compound & system & experiment & functional & lattice constant c [Å] & density [g/cm³] & mean distance to the nearest neighbour [Å] & shortest distance from V to its first shell of neighbours [Å] & longest distance from V to its first shell of neighbours [Å] & strain normal to the (110) plane [%] \\
\hline
scheelite LuVO$_4$ & -0.5% equibiaxial strain in (110) & LuVO4 (zircon-type, I41/amd): density = 6.266 g/cm³ (single crystal, 296 K, X-ray density, single-crystal X-ray diffraction) & r2SCAN & 10.94 & 7.131 & 1.818 & 1.720 & 1.726 & 0.478 \\